DFT-PBEsol gives the (010) surface plane of ordered Sr0.5Ca0.5Ga (Amm2, no. 38) (8.5 Å film) a γ_surf of 0.7 J/m2.